Calculated properties

r2SCAN+rVV10 predicts that the etch step (*NH)SiF(CH3)2 + H2O(g) → *NH2 + SiF(CH3)2(OH)(g) (H2O breaking the last Si-N back bond) on SiO2(101) surface in the α-cristobalite phase with a silanol number of 4.9 OH/nm² (single silanols) (in-plane cell area of 1.63 nm²) (remark: this method missed its lab check on barriers) has an activation barrier relative to the adsorbed reactants of 1.17 eV, a transition-state energy relative to the separated reactants of 0.58 eV and a backward activation energy Ea,b (adsorbed products as reference) of 1.32 eV.